La2RhPd3Ga4 (P-4m2) by DFT (r2SCAN) => plasma frequency ωp 4.12 eV, vF,rms 4.47 ×10⁵ m/s, resistivity–mean free path product (ρλ) 14.0 ×10⁻¹⁶ Ω m², plasma frequency along the direction where it is lowest 2.74 eV, highest plasma frequency ωp in any direction 4.66 eV, figure of merit ρλ along the optimal transport axis 10.8 ×10⁻¹⁶ Ω m²
Sc₄AgAl (C2/m, monoclinic) by DFT (r2SCAN) => magnetic moment on the silver atom 0.03 μ_B
RbAcNb₂O₇ (P4/mmm, tetragonal) by DFT (r2SCAN) => Nb–O nearest-neighbor distance 1.77 Å, Ac–O nearest-neighbor distance 2.76 Å, Rb–O nearest-neighbor distance 3.15 Å
Ag₂In₂Se₃S (C2, monoclinic) by r2SCAN+rVV10 shifted to the HSE06 gap => refractive index at 589 nm in a direction 7° from the a axis 2.77, index of refraction at 589 nm almost perpendicular to the ab-plane 2.91, refractive index along the b axis at 589 nm 2.93